DFT results

When RbPH2 (C2/c) is calculated with DFT-r2SCAN, the mean Bader basin volume (Rb) is 30.8 Å³, the mean Bader basin volume (P) is 35.6 Å³ and the mean Bader basin volume (H) is 12.0 Å³. We ran DFT-r2SCAN on rhombohedral Sn2Au4MgBa (No. 166) and found that its mean Bader basin volume (Ba) is 27.4 Å³, its mean Bader basin volume (Mg) is 5.7 Å³, its mean Bader basin volume (Au) is 27.3 Å³ and its mean Bader basin volume (Sn) is 23.1 Å³. When trigonal PtBaSeO6 (No. 149) is calculated with DFT-r2SCAN, the field gradient Vzz (O) is -15.2 ×10²¹ V/m², the field gradient's asymmetry (O) is 0.73, the quadrupole coupling size (O) is 9.39 MHz and the highest NQR line (O) is 2.60 MHz. When tetragonal Pt5ScAs (No. 123) is calculated with DFT-r2SCAN, the formation energy is -0.8 eV/atom. When orthorhombic IrCrO4 (No. 65) is calculated with r2SCAN+U, the site moments (Cr) is 2.20 μB and the site moments (Ir) is -0.41 μB. We ran DFT-r2SCAN on Mg2IrPt (P4/mmm) and found that its states at Fermi level with spin-orbit coupling is 0.28 per eV per atom and its cohesive energy with spin-orbit coupling is 4.33 eV/atom. We ran DFT-r2SCAN on orthorhombic In3MgLa2 (No. 69) and found that its states at the Fermi level per eV per atom of its element (La 5d) is 1.14, its states at the Fermi level per eV per atom of its element (La 4f) is 0.072, its states at the Fermi level per eV per atom of its element (In 5s) is 0.014 and its states at the Fermi level per eV per atom of its element (In 5p) is 0.30. We ran DFT-HSE06 on tetragonal La4Si2O7Se3 (No. 141) and found that its calculated least direct gap is 3.37 eV and its calculated band gap with spin-orbit coupling is 3.31 eV. We ran r2SCAN+rVV10 on orthorhombic Ag2Te2O5 (No. 46) and found that its mean Bader charge (Ag) is 0.65 e, its mean Bader charge (Te) is 2.33 e and its mean Bader charge (O) is -1.19 e. We ran DFT-r2SCAN on tetragonal Sn3Ni4Sr2Ge (No. 115) and found that its reflectance (450 nm) is 40 %, its reflectance (550 nm) is 49 %, its reflectance (633 nm) is 59 % and its reflectance (650 nm) is 61 %. We ran DFT-r2SCAN on monoclinic MoCa2O5 (No. 5) and found that its elastic constant (C46) is -1.6 GPa. We ran DFT-r2SCAN on orthorhombic PdCo5Ti6 (No. 71) and found that its electrons per atom (filled shells, Ti 3d) is 2.9, its band centre from the Fermi level (filled shells, Ti 3d) is -2.29 eV, its electrons per atom (filled shells, Co 3d) is 7.8, its band centre from the Fermi level (filled shells, Co 3d) is -2.71 eV, its electrons per atom (filled shells, Pd 4d) is 9.1 and its band centre from the Fermi level (filled shells, Pd 4d) is -4.55 eV. We ran DFT-r2SCAN on wöhlerite (NbZrCa4Na2Si4O17F) and found that its mean Bader basin volume (F) is 16.1 Å³. When ScIr3Ge7 (R-3c) is calculated with DFT-r2SCAN, the states at the Fermi level per eV per atom of its element (Sc 3d) is 0.19, the states at the Fermi level per eV per atom of its element (Ir 5d) is 0.080, the states at the Fermi level per eV per atom of its element (Ge 4s) is 0.016 and the states at the Fermi level per eV per atom of its element (Ge 4p) is 0.040. We ran DFT-r2SCAN on SmPtGe2 (Immm) and found that its reflectance (450 nm) is 47 %, its reflectance (550 nm) is 47 %, its reflectance (633 nm) is 49 % and its reflectance (650 nm) is 50 %. We ran DFT-r2SCAN on tetragonal In2PdRhBa (No. 129) and found that its reflectance (450 nm) is 49 %, its reflectance (550 nm) is 62 %, its reflectance (633 nm) is 63 % and its reflectance (650 nm) is 63 %.